{"formula": "trigonal Mg₂NbRh₃", "sg": "P3̄m1", "xc": "r2SCAN", "states at the Fermi level [per eV per atom]": 0.19}
{"formula": "hexagonal Mg", "sg": "P6₃/mmc", "xc": "r2SCAN", "energy of formation [eV per atom]": 0.01}